Al<sub>3</sub>Au<sub>5</sub>CuZr<sub>3</sub> [Imm2] by DFT (PBEsol) -> lowest zone-center optical phonon frequency (negative if imaginary) 12.88 cm⁻¹